First-principles data

Formula  Space group  System  Theory  Remark  Result  experiment
tetragonal SnZn₃Sr₂Ge₄  P4̄m2, #115  Sr_Zn× (4-fold site), 30 atoms/cell  LDA  -  density of states within about 0.4 eV of the Fermi level 0.293 states/eV per atom  -
trigonal AlIn₃N₃As  P3m1, #156  S_As, substituted fraction x = 1/4  AM05  -  density of states within about 0.4 eV of the Fermi level 0.054 states/eV per atom  -
Ge₄S₆TeSe  -  atomically thin sheet  r²SCAN  -  density of states within about 0.4 eV of the Fermi level 0.160 states/eV per atom  -
AuCuIn  I4mm  -  GGA-PBEsol  -  density of states within about 0.4 eV of the Fermi level 0.291 states/eV per atom; shear modulus (Hill average) 19.64 GPa; Young's modulus (Hill average) 55.78 GPa; elastic constant C11 117.8 GPa; elastic constant C12 107.7 GPa; elastic constant C13 112.0 GPa  -
trigonal Au₇Pd₂  P3̄1m, #162  Ag_Au (next to 6 Au and 6 Pd), substituted fraction x = 1/21  GGA-PBEsol  -  density of states within about 0.4 eV of the Fermi level 0.362 states/eV per atom  -
MnFe2Pt2Ni5  P4/mmm  Cu substituting for Ni (next to 4 Fe, 4 Ni and 4 Pt), 20% Cu  HSE  doubtful: it relaxed to a cell whose proportions differ from the given one's by over 8%  density of states within about 0.4 eV of the Fermi level 0.397 states/eV per atom; spin polarisation near the Fermi level -42.85 %; net spin moment of the cell 14.47 μB; largest spin moment on one atom 4.069 μB  -
D03 GaFe₃  Fm3̄m, #225  -  AM05  -  density of states within about 0.4 eV of the Fermi level 0.984 states/eV per atom; spin polarisation near the Fermi level -28.40 %; largest spin moment on one atom 2.378 μB  ordered moment 1.5 μB (for Fe, 298 K, site A)
hexagonal AlMn₃Nb₂  P6₃/mmc, #194  -  GGA-PBEsol  -  density of states within about 0.4 eV of the Fermi level 1.172 states/eV per atom; spin polarisation near the Fermi level 39.51 %; largest spin moment on one atom 0.668 μB  -
monoclinic ZnCu₃Au₄  C2/m, #12  Pd_Cu (next to 8 Au and 4 Zn), substituted fraction x = 1/12  GGA-PBEsol  -  density of states within about 0.4 eV of the Fermi level 0.315 states/eV per atom  -
cubic CoFe₁₅  Pm3̄m, #221  Vac_Fe× (site 4 of 4), 32 atoms/cell  r²SCAN  -  density of states within about 0.4 eV of the Fermi level 0.689 states/eV per atom; spin polarisation near the Fermi level -60.12 %; net spin moment of the cell 81.09 μB; largest spin moment on one atom 2.957 μB  -
LiIrBi2O6  R3  -  r2SCAN-L  -  density of states within about 0.4 eV of the Fermi level 0.469 states/eV per atom  -
A15 SnMo₃  -  -  MVS  -  density of states within about 0.4 eV of the Fermi level 0.555 states/eV per atom  -
tetragonal Mo₅NbTi₂  I4/mmm, #139  Nb_Mo× (next to 8 Mo), 32 atoms/cell  HSE03  -  density of states within about 0.4 eV of the Fermi level 0.949 states/eV per atom  -
trigonal ZnCuPtY₃Mg₃  P3, #143  Vac_Mg×, 27 atoms/cell  r2SCAN+SOC  -  density of states within about 0.4 eV of the Fermi level 0.739 states/eV per atom  -
hexagonal CuAuBa  P6̄m2, #187  -  HISS  doubtful  density of states within about 0.4 eV of the Fermi level 0.318 states/eV per atom  -
Mg3Sc4Cu  P4/mmm  Li substituting for Mg (13-fold site), 1 in 12  HSE  -  density of states within about 0.4 eV of the Fermi level 0.626 states/eV per atom  -